Crystal; Symmetry; System; Theory; Remark; Result; experiment
rhombohedral ordered PbSe₀.₈Te₀.₂; R3m; -; PET-OMat-S (machine-learned potential); without LO-TO splitting; top optical phonon 156 cm-1; -
zinc-blende BP; F-43m; +3% shear strain between [110] and [001]; HSE06; -; calculated band gap 1.76 eV; unstrained BP (adamantine, F-43m): band gap = 2.0 eV (300 K)